Calculations on FeSeO4 in Pmn21 with evGW0@r2SCAN (remark: not the ground state) yield a computed E_LUMO − E_HOMO of 2.042 eV. With DFT-PBEsol, we obtain for V_Mo^× in MoIr5Al4 in P4/mmm (supercell of 40 atoms) an electronic density of states near the Fermi level (within about 0.4 eV) of 0.337 states/eV per atom. With DFT-r2SCAN, we obtain for V_Al^× (next to 9 Al and 3 Zn) in Zn2Ga3Al6 in R-3m (44-atom supercell, elemental reference states) a formation enthalpy of 0.70 eV. Calculations on U3RuRh2Sn3 in P-6 with DFT-PBEsol yield a crystal density of 12.65 g/cc, an average distance from each atom to its closest neighbor of 2.785 Å, a unit cell dimension a of 7.231 Å, a unit-cell parameter c of 3.993 Å, a mean bond length at the Ru site for 9-fold coordination of 2.863 Å and a mean bond length at the Rh site for 9-fold coordination of 2.857 Å. Calculations on Te_S in Y2SSe2 in Cmcm (sublattice concentration 1/6) with DFT-r2SCAN yield a unit cell dimension a of 3.965 Å, a lattice parameter b of 13.12 Å, a unit-cell parameter c of 9.744 Å, an average bond length at the dopant site (4 nearest neighbors) of 2.938 Å and a lattice volume change on a per-atom basis of 2.424 %. Calculations on Sc3Au2Ga4 in C2/m with DFT-PBEsol yield a lowest zone-center optical phonon frequency (negative if imaginary) of 40.20 1/cm. With DFT-r2SCAN, we obtain for the (10-10) face of Ba2Pd6GaAs in R-3m (t_film = 7.6 Å) an electronic density of states near the Fermi level (within about 0.2 eV) of 0.216 states/eV per atom. With DFT-r2SCAN, we obtain for Al4Zr4TeSe3 in I4mm a crystal density of 5.420 g/cc, an average distance from each atom to its closest neighbor of 2.634 Å, a unit cell dimension a of 6.388 Å, a unit-cell parameter c of 12.57 Å, a mean bond length at the Te site for 9-fold coordination of 3.035 Å and a mean bond length at the Se site for 9-fold coordination of 2.998 Å. With DFT-HSE06, we obtain for Al_Zn (site 1 of 2) in MgZn4Te5 in I-4m2 (sublattice concentration 1/12) (remark: doubtful: it includes the strain energy of another functional's geometry) a substitutional energy of 1.66 eV. Calculations on the (100) face of Cd3Zn2S5 in Imm2 (t_film = 5.9 Å) with DFT-r2SCAN yield an EA of 3.78 eV. With DFT-r2SCAN, we obtain for Be_Ni (14-fold site) in Ti3Ni4 in R-3 (sublattice concentration 1/16) a substitutional energy of 0.40 eV. With HSEsol, we obtain for the (010) face of Na2CrF4 in P21/c (t_film = 18.7 Å) an EA of 1.17 eV. With DFT-r2SCAN, we obtain for ZrPtGa2 in Pnma a unit cell dimension a of 6.622 Å, a lattice parameter b of 4.082 Å and a unit-cell parameter c of 9.904 Å. With r2SCAN+D3(BJ), we obtain for Hf_i^× in VHf3TaS10 in P3m1 (supercell of 45 atoms) an electronic density of states near the Fermi level (within about 0.4 eV) of 0.392 states/eV per atom, a DOS spin polarization near EF of 33.18 % and a maximum site-projected spin moment of 1.393 Bohr magnetons. Calculations on the (10-10) face of CeBr3 in P63/m (t_film = 13.8 Å) with DFT-PBEsol yield a net magnetic moment μ of 0.25 μB per atom. Calculations on Cr2Rh3Zn in P4/mmm with DFT-PBEsol yield a unit cell dimension a of 2.989 Å, a unit-cell parameter c of 8.850 Å, a crystal density of 10.04 g/cc, an average distance from each atom to its closest neighbor of 2.554 Å and a minimum interatomic distance of 2.530 Å. With DFT-HSE06, we obtain for Si_C in MgTi2C in R-3m (sublattice concentration 1/7) an electronic density of states near the Fermi level (within about 0.4 eV) of 0.367 states/eV per atom. Calculations on B_i^× in LaY2InO in P4/mmm (supercell of 30 atoms) with r2SCAN+D3(BJ)-ATM yield an electronic density of states near the Fermi level (within about 0.4 eV) of 0.574 states/eV per atom. With DFT-r2SCAN, we obtain for CaMgTe2O8 in P-3m1 a bulk modulus of 74 GPa. Calculations on Ta6InSn in Pm-3 with DFT-r2SCAN yield an E_f of 0.00 eV/atom. With DFT-HSE06, we obtain for a neutral S vacancy (site 2 of 4) in Mg2Zn3S4Se in Cm (30-atom cell) a computed largest Eg near the Fermi energy of 2.910 eV and a computed E_LUMO − E_HOMO of 2.910 eV. With DFT-HSE06, we obtain for In2Ga6P7As in Cm a computed largest Eg near the Fermi energy of 1.780 eV and a computed E_LUMO − E_HOMO of 1.780 eV. Calculations on V_O^× (next to 1 Fe and 1 Ru) in Ba3RuFe2O9 in P-3m1 (30-atom supercell, elemental reference states) with DFT-HSE06 (remark: doubtful: it includes the strain energy of another functional's geometry) yield a formation enthalpy of 0.89 eV. Calculations on the (100) surface of YbAg2Si2 in I4/mmm (4.1 Å film) with DFT-HSE06 (remark: doubtful: it includes the strain energy of another functional's geometry) yield a surface energy γ of 1.15 J/m². Calculations on the (101) face of NbPd in P4/mmm (t_film = 13.8 Å) with DFT-r2SCAN yield a surface energy γ of 2.10 J/m². Calculations on V_Ni^× in Pt3NiAl4 in P4/mmm (supercell of 32 atoms) with DFT-PBEsol yield an electronic density of states near the Fermi level (within about 0.4 eV) of 0.387 states/eV per atom. With HSE06+D3, we obtain for a two-dimensional structure of Hf4ZrS8Te2 in C2/m (1 monolayer) an average distance from each atom to its closest neighbor of 2.570 Å, a height difference Δz between the highest and lowest atoms of 4.039 Å, a unit cell dimension a of 3.704 Å and a lattice parameter b of 31.84 Å. Calculations on Cr_Co in CoHfF6 in Fm-3m (sublattice concentration 1/4) with DFT-r2SCAN (remark: doubtful: the run may have ended in a false, metastable or unconverged electronic or spin state) yield a substitutional energy of -2.28 eV. With DFT (LDA), we obtain for Cr2Ta2C3 in P-1 an electronic density of states near the Fermi level (within about 0.4 eV) of 0.503 states/eV per atom. With r2SCAN+SOC, we obtain for rubidium substituting for potassium in KCdCO₃F in No. 188 (1 in 6) a substitutional energy of 0.05 eV. With DFT-r2SCAN, we obtain for La8SbAs4S3 in R-3m a bulk modulus of 71 GPa. With DFT-HSE06, we obtain for Ca_Ba in Ba6HfO8 in Fm-3m (sublattice concentration 1/12) a computed largest Eg near the Fermi energy of 3.810 eV and a computed E_LUMO − E_HOMO of 3.810 eV.